DFT results

## In6WO12 (R-3), -3.6% uniaxial strain along [0001]
r2SCAN results
theoretical energy gap: 2.9 eV

## RuPd2NiGe2 (P-4m2), +1.5% uniaxial strain along [001], other dimensions held
PBEsol results
minimum optical phonon frequency ω_min at the Γ point (imaginary modes negative): 80.35 cm^-1

## Ca2RhNiZn (Imm2), under 3 GPa pressure
PBEsol results
V/N: 18 Å^3/atom

## Pd2In3 (P-3m1), -2.4% biaxial strain in the (0001) plane, other dimensions held
PBEsol results
remark: doubtful: the k-mesh, or the interpolation on it, may be too coarse
E_strain: 17.98 meV/atom
mean biaxial stress (tension positive): -6.702 GPa

## InSnCrF6 (P3)
r2SCAN+rVV10 results
remark: doubtful
minimum optical phonon frequency ω_min at the Γ point (imaginary modes negative): 38.90 cm^-1

## HfGeSe4 (I41/a)
SCAN+rVV10 results
theoretical energy gap: 0.0 eV

## Ag2SbAlSe4 (I-4)
DD-PBE0 results
theoretical direct gap E_g,dir: 1.873 eV

## LiMg3La2Pd4 (C222)
r2SCAN+SOC results
V/N: 21 Å^3/atom

## Rb2K2BeAsP (R3m)
SCAN results
hole effective mass m_h* harmonically averaged over directions: 1.912 m_e

## CdZn3SeTe3 (R3m), under 4 GPa pressure
PBEsol results
remark: doubtful
mean clamped-ion dielectric constant: 8.593
long-wavelength refractive index n_∞ averaged over polarisation directions: 2.931

## Sr2ThAg2S5 (C2/m)
r2SCAN+D4 results
heat of formation: -1.8 eV/atom

## Ga6N2Sb3As (P1)
PBEsol results
mean Sb–neighbor distance (4 nearest neighbors): 2.616 angstrom